Calculated properties

| compound | case | functional | maximum restoring force on NH2 [eV/Å] | vertical displacement of NH2 at maximum force [Å] | ejection angle from the surface normal as the NH2 clears the surface [degrees] | lateral kinetic energy of NH2 as it clears the surface [eV] | rovibrational kinetic energy of NH2 as it clears the surface [eV] | kinetic energy of the substrate when the NH2 group clears the surface [eV] |
|---|---|---|---|---|---|---|---|---|
| initially adsorbate-free TiN(100) slab with H added at an areal density of 5.6 nm⁻² | recoil ejection of NH2 from the surface, kick along the outward normal to the group NH2 as a whole, which has 2 N-Ti bonds to the surface and whose N lies 0.71 Å below the highest atom, 0.71 nm² cell at 0 K, one trajectory after a recoil of 4.055 eV | r2SCAN molecular dynamics | 2.74 | 0.79 | 20 | 0.04 | 0.02 | 0.30 |